1. Cs₂SeCl₂Br₄ (I4/mmm): MACE-MPA-0+D3(BJ) (machine-learned potential) Hill-averaged shear modulus GH 7.14 GPa, Young's modulus (Voigt–Reuss–Hill average) 18.04 GPa, Poisson's ratio from the Hill-averaged bulk and shear moduli 0.263, longitudinal sound speed in the polycrystalline material 2.348 km s⁻¹, polycrystalline transverse sound velocity 1.331 km s⁻¹, elastic-constant Debye temperature TD 136.5 K
2. C₆H₄Br₂O₂S (Pc), +2% biaxial strain in (001), no Poisson relaxation: DD-r2SCANH calculated Eg (direct) 5.813 eV
3. Li₉NTe₃ (Pm-3m): r²SCAN directionally averaged hole effective mass (harmonic mean) 0.548 m0, median optical transition energy 5.762 eV
4. InAl2C (P63/mmc), at 6 GPa: GGA-PBEsol DOS within ~0.2 eV of EF 0.133 states/eV per atom
5. Sn₂LiCl₅ (P1), +3% biaxial strain in (001), no Poisson relaxation: r2SCAN-L calculated bandgap 2.78 eV
6. NiCoRu₂Sr₄Si₄ (Aem2): GGA-PBEsol DOS within ~0.4 eV of EF 0.648 states/eV per atom, energy per atom referenced to the I-42m atomic arrangement 6.955 meV atom⁻¹
7. ScTaN2O (P4mm): BEEF-vdW V/N 14.4 Å³/atom
8. ordered Zr₀.₇₅Ti₀.₂₅O₂ (P-43m), +2.4% biaxial strain in (001), no Poisson relaxation: LDA+U calculated bandgap 3.46 eV
9. SnPtS4 (P-4m2): GGA-PBEsol V/N 21.6 Å³/atom
10. TaU₂ (P6/mmm): HSE V/N 18.9 Å³/atom
11. NbO₂ (niobium dioxide) (I4₁/amd): r²SCAN DOS within ~0.2 eV of EF 0.240 states/eV per atom, Hill-averaged shear modulus GH 101.1 GPa, Young's modulus (Voigt–Reuss–Hill average) 259.7 GPa, relative energy E_rel (reference: I41/a structure) 67.72 meV atom⁻¹, Poisson's ratio from the Hill-averaged bulk and shear moduli 0.285, longitudinal sound speed in the polycrystalline material 7.580 km s⁻¹; vs experimental value: NbO2 (tetragonal, I41/a): shear modulus 97.19 GPa (296 K, Hill average from single-crystal constants, ultrasonic pulse), Poisson's ratio 0.318 (298 K, Hill average from single-crystal constants, ultrasonic pulse), longitudinal speed of sound 7.877 km/s (298 K, Hill average from single-crystal constants, ultrasonic pulse)
12. Ni₂Pt₇ (P-31m), spin-unpolarized: GGA-PBEsol V/N 14.1 Å³/atom
13. Al₅Mn₂Sc (I4/mmm), biaxially strained by +1.6% in the (001) plane: r²SCAN out-of-plane strain normal to (001) -0.867 %
14. Ni₂CoTi (P4/mmm): SevenNet-0 (machine-learned potential) ΔHf -0.40 eV atom⁻¹
15. Cu₄Sc₃ (I4/mmm), biaxially strained by -0.8% in the (001) plane: GGA-PBEsol DOS within ~0.2 eV of EF 0.736 states/eV per atom, spin polarization P close to the Fermi level 32.35 %, maximum site-projected spin moment 0.188 μB, total energy per atom referenced to zero strain 0.696 meV atom⁻¹, average of the two in-plane principal stresses (tension taken as positive) -0.971 GPa
16. Nb2Co2GeSi (Pmc21): vdW-DF-C09 DOS within ~0.4 eV of EF 0.585 states/eV per atom
17. Au₂PtMg₃ (P4/mmm): GGA-PBEsol lowest zone-center optical phonon frequency (negative if imaginary) 61.35 cm-1
18. Zr₄N₂O₅ (I4cm), biaxially strained by +2% in the (110) plane: GGA-PBEsol total energy per atom referenced to zero strain 11.11 meV atom⁻¹, average of the two in-plane principal stresses (tension taken as positive) 7.385 GPa
19. rutile MgF2 (P42/mnm): GGA-PBEsol lowest zone-center optical phonon frequency (negative if imaginary) 83.36 cm-1
20. SnHfS₃Se (Pm): HSE06+D3(BJ) ΔHf -1.11 eV atom⁻¹
21. MgSnPbSe₃ (P2₁/m): HSE calculated bandgap 1.48 eV
22. NbBiPb₂O₆ (C2/m): MACE-MPA-0 (machine-learned potential) incompressibility 116 GPa
23. In₆CN₂ (C2/m): optB88-vdW (remark: doubtful: it includes the strain energy of another functional's geometry) ΔHf 0.41 eV atom⁻¹
24. bcc argon, 2 GPa: r²SCAN calculated bandgap 9.79 eV; vs experimental value: Ar (solid) at ambient pressure: band gap 14.2 eV (between occupied and unoccupied single-particle bands)